Computed values

orthorhombic Mg3S2Se2Zn (space group Cmm2, #35), 1 + 1 superlattice | HSE03 | median energy of the optical transitions: 7.329 eV
monoclinic O8Si2SnZr (space group P2/c, #13), 2 + 2 superlattice | DD-RSH-CAM | median energy of the optical transitions: 13.02 eV
rhombohedral K2NbO6Ta (space group R3m, #160), 2 + 2 superlattice | r2SCAN | median energy of the optical transitions: 6.446 eV
YZnAsO (space group P4/nmm) | PBEsol | median energy of the optical transitions: 3.965 eV
rhombohedral AlCu2O4Sc (space group R-3m, #166), 1 + 1 superlattice | MS2 | median energy of the optical transitions: 4.924 eV
tetragonal BCuHg2S4 (space group I-4, #82) | SOGGA11-X | median energy of the optical transitions: 7.707 eV
rutile GeO2 (space group P42/mnm) | r2SCAN | median energy of the optical transitions: 11.36 eV
tetragonal HfO4Zr (space group I4_1/a, #88) | r2SCAN (remark: doubtful: a label or description may not fit the structure that was computed) | median energy of the optical transitions: 9.084 eV
hexagonal KO2Sc (space group P6_3/mmc, #194) | mBJ | median energy of the optical transitions: 8.857 eV
rhombohedral BaO2Zn (space group R-3m, #166) | HSE06+BSE | median energy of the optical transitions: 6.937 eV
Ba2CPNBr2 (space group Cm) | HSE06 | median energy of the optical transitions: 7.887 eV
tetragonal GeO6SiSr2 (space group P4/mmm, #123), 1 + 1 superlattice | LC-ωPBE | median energy of the optical transitions: 18.97 eV
tetragonal Se2Sn (space group I-42d, #122) | r2SCAN+D3(BJ) | median energy of the optical transitions: 4.878 eV
monoclinic AgAuO2 (space group P2/m, #10), 1 + 1 superlattice | r2SCAN+D3(BJ) | median energy of the optical transitions: 1.717 eV
tetragonal FMgPSr (space group P4/nmm, #129) | r2SCAN | median energy of the optical transitions: 5.236 eV
tetragonal BaO3Ti | r2SCAN (remark: doubtful: two programs disagree under PBEsol) | median energy of the optical transitions: 6.931 eV
cubic KO3Ta (space group Pm-3m, #221) | HSE06 (remark: doubtful: two programs disagree under PBEsol) | median energy of the optical transitions: 9.448 eV
tetragonal AgCdCuS4Sn (space group I-4, #82) | revPBE0 | median energy of the optical transitions: 6.499 eV
orthorhombic Cu2GeSSe2 (space group Cmc2_1, #36) | HSE06 | median energy of the optical transitions: 4.196 eV
tetragonal Ga2O8PV (space group P-4, #81), 2 + 2 superlattice | HSE06 | median energy of the optical transitions: 10.74 eV
monoclinic Ge4SSeTe2 (space group Pm, #6), 1 + 1 superlattice | PBEsol | median energy of the optical transitions: 2.389 eV
Rb6TeSe5 (space group P31m) | HSE06 | median energy of the optical transitions: 6.972 eV
Al2SeSBrCl (space group Pm), 1 + 1 superlattice | G0W0+BSE | median energy of the optical transitions: 8.476 eV
monoclinic La2Se3 (space group P2_1/m, #11) | GW (G0W0@r2SCAN) | median energy of the optical transitions: 5.489 eV
Be8CoIrAl2 (space group P-4m2), 1 + 1 superlattice | M08-SO | median energy of the optical transitions: 5.949 eV
hexagonal InKO2 (space group P6_3/mmc, #194) | MGGAC | median energy of the optical transitions: 9.579 eV
monoclinic HfS2Se6TiZr2 (space group Pm, #6), 1 + 1 superlattice | r2SCAN0 | median energy of the optical transitions: 4.964 eV
orthorhombic O4SnTi (space group Pca2_1, #29), 2 + 2 superlattice | r2SCANh | median energy of the optical transitions: 8.082 eV
orthorhombic KO2Rb (space group Aem2, #39), 1 + 1 superlattice | HSE06 | median energy of the optical transitions: 11.90 eV
MgSnO3 (space group Cmcm) | GW (G0W0@r2SCAN) | median energy of the optical transitions: 11.55 eV
orthorhombic AlGaS2Te (space group Imm2, #44), 1 + 1 superlattice | r2SCAN+rVV10 | median energy of the optical transitions: 5.887 eV
monoclinic CaMgN3P (space group Cm, #8), 2 + 2 superlattice | HSE06 | median energy of the optical transitions: 9.833 eV